[HSE06 on r²SCAN geometries] amorphous mixed oxide of indium, gallium and zinc in the atomic proportions 1:3:2, Ga atom (bonded to 4 O; 2.55 Å from the defect) at an O vacancy holding two H (charge 0; as two H on metals; the missing O was bonded to 2 Ga and 1 Zn; nearest metals Ga at 1.9 Å, Ga at 2.0 Å, Zn at 2.2 Å, Ga at 3.1 Å and Ga at 3.2 Å) (remark: such values missed their lab check; a learned potential made the glass; the sign means little, as η is near 1): ⁷¹Ga NMR quadrupolar coupling parameter C_Q = -9.1 MHz
[HSE06] zircon-type HfSiO4, P substituting for Si (P_Si), spin-polarized, total moment 0 μB at charge state +1 and 1 μB at charge state 0 (remark: one charge is never the lowest (negative U); such energies were too low in their lab check): optical ionization energy (vertical) for electron detrapping from charge 0 = 3.71 eV, Eem for hole capture at q = 0 (vertical, if radiative) = 3.53 eV
[HSE06] wurtzite AlN (space group P63mc), B on Al's site, net spin 1 μB at charge +1 and 0 μB at charge 0: (+/0) defect level above the top of the valence band = 0.54 eV, donor ionization energy (+/0) = 5.05 eV
[ωB97X-D3(BJ)] gaseous MoO(SiH2Cl)Cl2: dipole moment = 1.13 D
[LAK on r²SCAN geometries] amorphous InGaZnO4 (cooled at 270 K/ps), O atom (bonded to 2 In and 1 Zn; 3.08 Å from the defect) at an O vacancy holding one H (charge +1; as H on metal; the missing O was bonded to 2 In and 1 Ga; nearest metals Ga at 1.5 Å, In at 2.2 Å, In at 2.7 Å, Ga at 3.5 Å and Ga at 3.6 Å) (remark: such values missed their lab check; a learned potential made the glass): nuclear quadrupole coupling constant C_Q of ¹⁷O = 5.11 MHz
[r2SCAN] V_O near the SiO2/4H-SiC(11-20) interface, interface 1, depth 4.9 Å into a-SiO2, 2 silicon neighbors (remark: one site in one model; a metastable level in HSE06; not converged with the cell's size; the same calculation in HSE06 missed its lab check): ε(+2/+1) − E_VBM, 4H-SiC = 1.78 eV
[r²SCAN+rVV10] Pca2₁ HfO2 with 6.25% Al on cation sites, compensated by vacancies on 1.56% of O sites, unstressed, disorder represented by a single Hf30Al2O63 quasirandom cell: effective coordination of Al atoms = 5.0, mean interatomic distance from Al to its bonded neighbors = 1.902 angstrom, effective coordination of Hf atoms = 6.6, mean interatomic distance from Hf to its bonded neighbors = 2.123 angstrom, effective coordination of O atoms = 3.3, mean interatomic distance from O to its bonded neighbors = 2.107 angstrom
[LAK on r²SCAN geometries] amorphous mixed oxide of indium, gallium and zinc in the atomic proportions 3:1:1, Zn atom (bonded to 4 O at 1.95 to 2.13 Å), no defects, quench #1 (remark: such values missed their lab check; a learned potential made the glass): ⁶⁷Zn quadrupole coupling C_Q (eQV_zz/h) = 25.6 MHz
[r²SCAN+rVV10] H2S adsorbed on a β-Si3N4(0001) surface terminated with 6.0 NH2 nm⁻² and 6.0 NH nm⁻², non-dissociative adsorption, θ = 0.67 nm⁻²: slab deformation energy = 0.04 eV, adsorbate strain energy (distortion/interaction analysis) = 0.01 eV, E_int between the deformed adsorbate and surface = -0.37 eV, Ec^nl contribution to E_ads = -0.12 eV, ΔZPVE upon adsorption = 0.05 eV, maximum adsorbate vibrational wavenumber (harmonic approximation) = 2583 cm-1
[RPBE-D3//r²SCAN+rVV10] benzene adsorbed on diamond(100)-(2×1), with one H on each dimer atom, non-dissociative adsorption, θ = 0.99 nm⁻² (remark: not checked against measurements): adsorption energy, negative when adsorption is favourable = -0.38 eV
[ωB97M-V/SMD//B3LYP-D4] third transition state in the aqueous cleavage of the Si-O bond of Si(CH3)(OH)2-OH (a cluster model of a low-k organosilicate) by HF2⁻, 3 further explicit waters, etchant at 1 mol/L, associative path; at this point: Si-O breaks: WBI of the Si–O bond to the leaving group = 0.22, IAO atomic charge at the Si centre = 1.84 e, partial charge on the leaving oxygen from intrinsic atomic orbital analysis = -0.76 e
[rev-vdW-DF2] HfO2(-111) (monoclinic, clean surface), ordered monolayer of the carboxylic acid C12H24O2 (R-COOH → RCOO* + H*, R = undecyl, H* on a surface anion), Γ = 2.29 molecules nm⁻², 1/cell (remark: this kind of calculation missed its lab check): d_SAM (top uncoated-surface atom to top adsorbate atom, excl. H) = 7.6 angstrom